Compound; Symmetry; Functional; Remark; Result
Zn3SnS4; I-42m; PET-OMat-S (machine-learned potential); doubtful: the cell is unstable against strain in DFT; "elastic tensor component C11 72.10 GPa; elastic tensor component C12 51.28 GPa; elastic tensor component C13 50.73 GPa; elastic tensor component C33 62.55 GPa; elastic tensor component C44 -434.2 GPa"
AgRb₂F₅; P4/mmm; HSE; -; "elastic tensor component C11 32.33 GPa; elastic tensor component C12 5.10 GPa; elastic tensor component C13 7.63 GPa; elastic tensor component C33 60.82 GPa; elastic tensor component C44 -0.43 GPa"
AgLaNa₂I₆; P3̄m1; GGA-PBEsol; -; "elastic tensor component C11 6.70 GPa; elastic tensor component C12 4.64 GPa; elastic tensor component C13 0.98 GPa; elastic tensor component C33 12.28 GPa; elastic tensor component C44 -0.52 GPa"
PbBe₃S₃Se; P3m1; BLYP+U; -; "elastic tensor component C11 111.1 GPa; elastic tensor component C12 32.69 GPa; elastic tensor component C13 25.83 GPa; elastic tensor component C33 104.0 GPa; elastic tensor component C44 -211.2 GPa"
In₂Pd₃Ni; P3̄m1; PET-OMat-S (machine-learned potential); -; "elastic tensor component C11 176.9 GPa; elastic tensor component C12 117.3 GPa; elastic tensor component C13 76.21 GPa; elastic tensor component C33 227.9 GPa; elastic tensor component C44 13.16 GPa"
Ge₄SSeTe₂; R3m; GGA-PBEsol; doubtful: the cell is unstable against strain in DFT; "elastic tensor component C11 49.61 GPa; elastic tensor component C12 69.25 GPa; elastic tensor component C13 7.32 GPa; elastic tensor component C33 38.99 GPa; elastic tensor component C44 12.62 GPa"
HgPb₂Se₂Te; P3̄m1; GGA-PBEsol; doubtful: the cell is unstable against strain in DFT; "elastic tensor component C11 63.34 GPa; elastic tensor component C12 56.50 GPa; elastic tensor component C13 45.08 GPa; elastic tensor component C33 71.10 GPa; elastic tensor component C44 2.04 GPa"
Ga₇Zn; Fm3̄m; PET-OMat-S (machine-learned potential); -; "elastic tensor component C11 46.17 GPa; elastic tensor component C12 42.61 GPa; elastic tensor component C44 -3.15 GPa"
TaTiSi; P4/nmm; PET-OMat-S (machine-learned potential); doubtful: the cell is unstable against strain in DFT; "elastic tensor component C11 177.0 GPa; elastic tensor component C12 182.3 GPa; elastic tensor component C13 82.68 GPa; elastic tensor component C33 316.3 GPa; elastic tensor component C44 58.99 GPa"
InNaF₂Cl₂; P4/mmm; PET-MAD-S 1.6 (machine-learned potential); doubtful: the cell is unstable against strain in DFT; "elastic tensor component C11 140.0 GPa; elastic tensor component C12 5.18 GPa; elastic tensor component C13 12.74 GPa; elastic tensor component C33 97.70 GPa; elastic tensor component C44 -40.76 GPa"
AlZn₃; Pm3̄m; PET-OMat-S (machine-learned potential); -; "elastic tensor component C11 126.4 GPa; elastic tensor component C12 42.27 GPa; elastic tensor component C44 -1.15 GPa"
Sr₂GeTe₂F₂; P4̄m2; PBEsol+SOC; doubtful: the cell is unstable against strain in DFT; "elastic tensor component C11 74.95 GPa; elastic tensor component C12 26.09 GPa; elastic tensor component C13 35.96 GPa; elastic tensor component C33 66.53 GPa; elastic tensor component C44 -27.05 GPa"
Ba₃NAs; P6₃/mmc; PET-OMAD-S+D3(BJ) (machine-learned potential); doubtful: the cell is unstable against strain in DFT; "elastic tensor component C11 80.70 GPa; elastic tensor component C12 18.71 GPa; elastic tensor component C13 9.32 GPa; elastic tensor component C33 85.22 GPa; elastic tensor component C44 -19.83 GPa"
KCu2SbSe4; I-42m; PET-OMat-S (machine-learned potential); -; "elastic tensor component C11 55.71 GPa; elastic tensor component C12 45.72 GPa; elastic tensor component C13 32.83 GPa; elastic tensor component C33 30.89 GPa; elastic tensor component C44 -0.45 GPa"
Cu₂Cd₂SiGe; P6̄m2; SevenNet-0 (machine-learned potential); doubtful: it relaxed to a cell whose proportions differ from the given one's by over 8%; "elastic tensor component C11 114.5 GPa; elastic tensor component C12 103.6 GPa; elastic tensor component C13 63.34 GPa; elastic tensor component C33 76.75 GPa; elastic tensor component C44 -2.48 GPa"
NaInCl₄ (sodium tetrachloroindate); I4̄; GGA-PBEsol; -; "elastic tensor component C11 2.63 GPa; elastic tensor component C12 4.51 GPa; elastic tensor component C13 1.94 GPa; elastic tensor component C33 2.72 GPa; elastic tensor component C44 1.55 GPa"